Calculated properties

With LDA, we obtain for Ni₂CuIn₃ (P3̄m1) a DOS within ~0.2 eV of E_F of 0.304 states/eV per atom.
Calculations on RuRh (P6̄m2) with WC yield a DOS within ~0.2 eV of E_F of 1.106 states/eV per atom and an average Fermi velocity of 4.572 10⁵ m/s.
With PBEsol, we obtain for Nb₅Mo₃ (P4/mmm) (under biaxial strain of +2% in the (100) plane) a DOS within ~0.2 eV of E_F of 0.803 states/eV per atom, an energy relative to the unstrained structure of 17.28 meV/atom and a half-trace of the in-plane stress tensor (compression negative) of 7.800 GPa.
Calculations on CaIrAg (Imma) with HSE06 yield a DOS within ~0.2 eV of E_F of 0.615 states/eV per atom.
Calculations on Co3Ga2Ge (Cmmm) (+2.4% shear strain between [100] and [001]) with HSE06 yield a DOS within ~0.2 eV of E_F of 0.279 states/eV per atom, a spin polarisation near the Fermi level of -5.01 %, a maximum local spin moment of 1.033 μB, an energy relative to the unstrained structure of 1.761 meV/atom and a τ of 1.917 GPa.
With LDA, we obtain for Nb₅Fe (P4/mmm) (under biaxial strain of -0.8% in the (001) plane) a DOS within ~0.2 eV of E_F of 0.948 states/eV per atom, a spin polarisation near the Fermi level of 2.91 %, a maximum local spin moment of 0.462 μB, an energy relative to the unstrained structure of 2.119 meV/atom and a half-trace of the in-plane stress tensor (compression negative) of -2.678 GPa.
With LDA, we obtain for TaSi (Pnma) a DOS within ~0.2 eV of E_F of 0.537 states/eV per atom.
Calculations on TiTa₃ (P4/nmm) with HSE06 yield a DOS within ~0.2 eV of E_F of 1.284 states/eV per atom.